At the LDA level, Fe3Ti2Si (space group P-3m1) (remark: doubtful) shows an electron effective mass m* of 0.60 mₑ.

At the r2SCAN+D3(BJ) level, PtSr2H4 (space group No. 139) shows an electron effective mass m* of 0.39 mₑ.

According to rVV10, CdCa3F4Cl4 (space group No. 6) has an electron effective mass m* of 0.62 mₑ.

At the r2SCAN+D3(BJ)-ATM level, ZnCdBe2O4 (space group No. 156) shows an electron effective mass m* of 0.40 mₑ.

According to r2SCAN+SOC, SrLaSbS (space group R3m) has an electron effective mass m* of 0.31 mₑ.

According to r2SCAN+D3(BJ)-ATM, Cd5MgS2Te4 (space group No. 156) has an electron effective mass m* of 0.13 mₑ.

According to PBEsol, Rb2TlTaSe4 (space group I-42m) has an electron effective mass m* of 0.99 mₑ.

At the rev-vdW-DF2 level, Al2Mg2Se3Te2 (space group No. 164) shows an electron effective mass m* of 0.31 mₑ.

According to PBEsol, Au2NaCl3 (space group No. 139) has an electron effective mass m* of 0.36 mₑ.

At the LDA level, In2ScYN4 (space group No. 166) shows an electron effective mass m* of 0.60 mₑ.

At the optB86b-vdW level, Cd4PbS4Se (space group R3m) shows an electron effective mass m* of 0.21 mₑ.

According to PBEsol, AuScO2 (space group No. 194) (remark: doubtful) has an electron effective mass m* of 0.62 mₑ.

According to r2SCAN+SOC, RhTlF6 (space group No. 148) has an electron effective mass m* of 0.83 mₑ.

According to MVS, BeMg3S3Se (space group R3m) has an electron effective mass m* of 0.42 mₑ.

According to r2SCAN+D3(BJ), PtMgO3 (space group No. 63) has an electron effective mass m* of 1.23 mₑ.

According to r²SCAN, BaMgTe2 (space group Cmcm) has an electron effective mass m* of 0.41 mₑ.

According to HSE06, BaFe2O6 (space group P-31m) (remark: not the ground state; doubtful) has an electron effective mass m* of 2.26 mₑ.

At the HSE06 level, BeCaPH (space group No. 156) shows an electron effective mass m* of 0.49 mₑ.

At the HISS level, Sr2Si2As3P (space group C2) (remark: doubtful) shows an electron effective mass m* of 0.38 mₑ.

At the r²SCAN level, ScSrCsI6 (space group No. 149) (remark: doubtful) shows an electron effective mass m* of 4.30 mₑ.

At the LDA level, AlSnTe3 (space group P-31m) shows an electron effective mass m* of 0.09 mₑ.

According to r²SCAN, Sb2O2S (space group Pnnm) has an electron effective mass m* of 0.24 mₑ.

At the PBEsol level, Sn2LiNaBr6 (space group No. 146) shows an electron effective mass m* of 0.81 mₑ.

At the LDA level, Ba2Ga2Al2Se3S5 (space group P1) shows an electron effective mass m* of 0.37 mₑ.